Crystal; Symmetry; Case; Method; Remark; Result
amorphous mixed oxide of indium, gallium and zinc in the atomic proportions 1:3:6; -; "In atom (bonded to 5 O and 1 H; to 6 O without the defect; 2.09 Å from the defect) at an O vacancy holding two H (charge +2; as one H on metal and a hydroxyl; the missing O was bonded to 3 In and 1 Zn; nearest metals In at 2.2 Å, In at 2.4 Å, Zn at 2.5 Å, In at 3.1 Å and In at 3.2 Å)"; LAK on r²SCAN geometries; "such values missed their lab check, which had only other elements; a learned potential made the glass"; quadrupole coupling C_Q of ¹¹⁵In 209 MHz
the reactant complex of the gas-phase oxidative addition Cu(hfac) + N2H4 → Cu(hfac)(NH2)2; -; "singlet; hfac: hexafluoroacetylacetonate"; r²SCAN-D4//ωB97X-D3(BJ); not checked against measurements; enthalpy at 298 K relative to the separated reactants -153.8 kJ/mol
bare c(4×4)β-reconstructed GaAs(001) surface; -; reaction Bi(CH3)3(g) → Bi(CH3)2* + CH3* (dissociative adsorption) at the two atoms of one dimer (bare As and bare As), dimer in the middle position of its block, in-plane cell area 1.28 nm²; RPBE//r²SCAN+rVV10; r2SCAN+rVV10 missed its lab check on barriers; "activation barrier (from the adsorbed state) 2.11 eV; transition-state energy (relative to the separated reactants) 2.28 eV; reverse barrier 2.09 eV; overall barrier (largest rise from any state to a later one) 2.28 eV"
GaInO4Zn; No. 160; platinum interstitial (Pt_i); r²SCAN with HSE06 band edges; "a lower state may be missing; spin-orbit coupling matters here, and is left out; less sure for a partly filled d or f shell; the host's gap may be too narrow"; "transition level above valence band (+2/0) 2.15 eV; transition level below conduction band (+2/0) 0.88 eV"
sapphire (Al2O3); -; gallium–zinc complex (Ga_Al–Zn_Al), charge +1, spin 1, about C1 symmetry, nucleus: Al with 6 O at 1.83 to 1.99 Å, 1.89 Å from the atom with the most spin; DD-PBE0 on HSE06 geometries; "HSE06, which gave the structure, may spread the hole too far; the isotropic part lacks core polarization"; "isotropic ²⁷Al hyperfine coupling a -12.3 MHz; axial ²⁷Al hyperfine coupling b (A∥ = a + 2b) 0.64 MHz"
α-cristobalite SiO2(101) with a single-silanol density of 4.9 nm⁻²; -; "gain peak (mostly the O-H stretch of hydrogen-bonded OH bonded to Si; the higher in wavenumber of 2 such) in the infrared difference spectrum (after less before, reacting groups only, field normal to the surface, 20 cm-1 line width) of the step O-H* + Mo(NMe2)4 → O-Mo(NMe2)3* + HNMe2, cell covering 1.6 square nanometres"; r²SCAN+rVV10; "such values missed their lab check in r2SCAN+rVV10; the product may have lower forms"; harmonic wavenumber 3544 cm-1
bare AlN(10-10); -; reacted HfCp(NMe2)3 (split into C9H17HfN2 (on Al and N) and C2H6N (on Al)), coverage 0.59 per nm²; r²SCAN on r²SCAN+rVV10 geometries; other products may be lower; shift of the vacuum level by the adsorbate (relative to the adsorbate-free surface) -0.75 eV
zinc-blende GaSb; F-43m; Pt on Ga's site, with the pure elements as reservoirs; r²SCAN+rVV10 with HSE06 band edges; "an unsure finite-size correction; not checked against measurements"; "formation energy with Fermi level in mid gap 1.06 eV; most stable charge with Fermi level in mid gap -1 e"
boundary diffusion of Ta in hcp Ru along the (11-23)[1-100] symmetric tilt boundary; -; -; DFT-r2SCAN; this method missed its lab check; "energy of the substitutional Ta above the most stable state of Ta there 0.00 eV; energy of the pair of substitutional Ta and a vacancy on Ru sites above the most stable state of Ta there 1.56 eV; energy of the Ta interstitial or interstitialcy above the most stable state of Ta there 1.67 eV"
HfZrO4; Pc; Ga on Hf's site next to N on O's site, polar orthorhombic phase, Hf and Zr in alternate (001) planes, charge +1, spin 1/2, on the O site with 2 Hf and 1 Zr at a mean 2.11 Å, about C1 symmetry, nucleus: Hf with 7 O at 2.08 to 2.30 Å, 3.07 Å from the atom with the most spin; DFT-HSE06; -; "net spin on the atom (in its Voronoi cell) 0.008 electrons; net s spin on the atom (in its PAW sphere) 0.001 electrons; net p spin on the atom (in its PAW sphere) 0.001 electrons; net d spin on the atom (in its PAW sphere) 0.007 electrons"
bcc Ta; -; rhenium–vacancy pair moving on the tantalum sublattice, path: the lowest for long-range travel; RPBE; -; migration barrier 1.89 eV
As dangling bond (backed by one Al, one Ga and one In) near the interface of Al₂O₃ on As-terminated In₀.₅Ga₀.₅As(001); -; 1.1 Å into the In0.5Ga0.5As from interface 1, the upper As-terminated (001) face of In0.5Ga0.5As against Al2O3, total charge 0, reaction: As-H + H2O → As-OH + H2; r²SCAN+rVV10; "one path at one site in one model; an end point may not be fully relaxed; may include a change elsewhere in the stack; the path dips below its end; not checked against measurements"; energy of the final state relative to the neutral passivated site alone and H2O in the gas 1.00 eV
HfO2/GaAs(110) with As_Ga near the interface; -; interface 2, lower (110) surface of GaAs adjoining HfO2: site 1.1 Å within GaAs, bonded to 3 As + 1 O; DFT-HSE06; "one site in one model; a metastable level; includes a wider rearrangement of the stack; the defect moves or rebonds away from this site; not converged with the cell's size; this method missed its lab check; includes rebonding"; "vertical level above valence band of GaAs (charge -1 to -2) 1.70 eV; relaxation energy after the vertical transition (charge -1 to -2) 1.09 eV; mass-weighted displacement ΔQ between the charge states (-1/-2) 9.0 amu^½ Å"
N2 on fluorinated bixbyite Y2O3(111) (3.1 bridging F/nm²); -; intact molecule, surface coverage 0.52 nm^-2; RPBE-D3//r²SCAN+rVV10; not checked against measurements; adsorption energy (negative if bound) -0.24 eV
baddeleyite (O2Zr); -; gallium–nitrogen complex (Ga_Zr–N_O), charge +1, spin 1/2, on the O site with 3 Zr at a mean 2.09 Å, about C1 symmetry, nucleus: Zr with 6 O at 2.03 to 2.30 Å and 1 N at 2.23 Å, 2.23 Å from the atom with the most spin; PBEsol on HSE06 geometries; "this charge is never the stable one; the isotropic part is numerically unsure by about 3 MHz; the isotropic part lacks core polarization"; isotropic ⁹¹Zr hyperfine coupling a 6.49 MHz
cation-codoped polar orthorhombic Hf0.5Zr0.5O2 containing Ba (6.25% of cation sites) and Nb (12.5% of cation sites); -; zero pressure, one Hf13Zr13Nb4Ba2O64 SQS; DFT-PBEsol; -; "mean static permittivity (at fixed strain) 28.2; static permittivity along the long axis a (at fixed strain) 24.9; static permittivity along b (at fixed strain) 31.3; static permittivity along the polar axis c (at fixed strain) 28.3"
HfO2; Pca21; Si on Hf's site next to Si on Hf's site, charge +1, spin 1/2, about C1 symmetry, nucleus: O with 1 Si at 1.81 Å and 2 Hf at 2.32 to 2.65 Å, with the most spin; DFT-HSE06; "a lower, rearranged state exists; the electron may be partly the host's own"; "isotropic ¹⁷O hyperfine coupling a -50.8 MHz; axial ¹⁷O hyperfine coupling b (A∥ = a + 2b) -115 MHz; quadrupole coupling eQVzz/h of ¹⁷O -10.5 MHz; field-gradient asymmetry η 0.60; net spin on the atom (in its Voronoi cell) 0.723 electrons; net s spin on the atom (in its PAW sphere) 0.012 electrons"
amorphous oxide of Ga and Zn in the atomic ratio 1:1; -; "O atom (of a hydroxyl; neighbours Ga at 1.86 Å (which has 4 O), Zn at 1.97 Å (4 O); H at 0.986 Å; 0.99 Å from the defect) at interstitial H (charge +1; as a hydroxyl; nearest metals Ga at 2.4 Å, Zn at 2.4 Å, Ga at 2.7 Å, Ga at 2.7 Å and Zn at 2.9 Å)"; DFT-r2SCAN; "such values missed their lab check; a learned potential made the glass; includes a lasting rearrangement of the glass"; "quadrupole coupling C_Q of ¹⁷O 7.22 MHz; field-gradient asymmetry η 0.55"
SiI3OCH(CH3)2* → CH3CH(CH3)O* + SiI3* on the Si/Ti-terminated C54-TiSi2(131) surface, indexed with a < b < c; -; -; harmonic transition-state theory on r²SCAN+rVV10//rev-vdW-DF2; "the same calculation in rev-vdW-DF2 missed its lab check on barriers; an adsorbate has partly split; it probably has a faster way to split"; "log10 of the forward rate constant in s⁻¹ (200 °C) 6.9; log10 of the forward rate constant in s⁻¹ (300 °C) 8.0; log10 of the forward rate constant in s⁻¹ (400 °C) 8.8"
bare W(110) slab; -; "surface W atom (bonded to 10 W, and to 2 C and Ni of the adsorbate; level with the adsorbate-free surface's top heavy atom) beside the adsorbed product of the step Ni(CO)4 → Ni(CO)3* + CO*, at a coverage of 0.88/nm²"; r²SCAN ΔSCF on r²SCAN+rVV10 geometries; "its lab check passed, but had no case like this; the product may have lower forms"; "core-level W 4f7/2 binding energy (from the Fermi level, calibrated to one measured line) 31.12 eV; core-level W 4f7/2 binding-energy shift (relative to the substrate's own line) -0.27 eV; initial-state part of the W 4f7/2 shift (relative to the substrate's own line) -0.20 eV; final-state (screening) part of the W 4f7/2 shift (relative to the substrate's own line) -0.07 eV"
C; No. 227; nitrogen–nitrogen complex (N_C–N_C), spin-1/2 defect with charge +1 in a roughly D3d configuration; DFT-HSE06; -; "net spin on all the C atoms 0.14 electrons; net spin on all the N atoms 0.86 electrons"
gas-phase conversion of SiH2Cl2 to SiHCl2OCH2CH3 via protonolysis by CH3CH2OH with release of H2; -; -; ωB97X-D3(BJ); -; "Si-H distance (reacting bond in the first reactant) 1.47 Å; Si-H Mayer bond order (reacting bond in the first reactant) 0.94; Hirshfeld charge on the Si in the first reactant 0.35 e; H-O distance (reacting bond in the second reactant) 0.96 Å; H-O Mayer bond order (reacting bond in the second reactant) 0.98"
diamond cubic Si; -; platinum–lithium complex (Pt_Si–Li_i), charge -1, Cs symmetry, local vibrational mode: the only one, mainly a stretch of Si-Li; DFT-r2SCAN; the ground state's spin is unsure; "share of the mode's kinetic energy (on a Si 2.47 Å from the defect's Li) 0.40; share of the mode's kinetic energy (on a nearby Si) 0.18; share of the mode's kinetic energy (on the defect's Li) 0.14; share of the mode's kinetic energy (on a Si 2.64 Å from the defect's Li) 0.05; share of the mode's kinetic energy (on a Si 2.45 Å from the defect's Li, the higher in share of 2 such) 0.04; share of the mode's kinetic energy (on a Si 2.45 Å from the defect's Li, the lower in share of 2 such) 0.02"
MgAl2O4 (amorphous); -; one Ne atom; PBE0-D3(BJ) on r²SCAN+rVV10 geometries; "not checked against measurements; a learned potential made the glass"; solution energy at the lowest site (from the free gas, negative if bound, median over 5 cells) 0.43 eV